Formula & System & Theory & Remark & Energy relative to 0.5 rock-salt MgO + 0.5 rock-salt CaO [meV per formula unit] \\
\hline
superlattice of alternating (110) layers of rock-salt MgO and CaO & repeating sequence of 2 then 2 cation planes, unstressed cell & DFT-LDA & not checked against measurements & 166.7 \\
Ca-alloyed rock-salt MgO containing 8 Ca in place of Mg per 16 formula units & single quasi-random supercell, zero stress & GGA-PBEsol & not checked against measurements & 198.6 \\